First-principles data

1. NaFeCmWO$_{6}$ [P2$_{1}$]: HSE06 computed smallest direct gap 2.40 eV, computed fundamental gap including spin–orbit effects 2.32 eV